DFT results

DFT-HSE06 run on orthorhombic HfNb₂Ni₆Ga₃ (space group Immm, no. 71) (remark: doubtful: the cell and its end members may not have kept one structure) finished: ΔH_mix relative to NbNi₂Ga (Fm-3m) and HfNi₂Ga (Fm-3m) = -3.249 meV atom⁻¹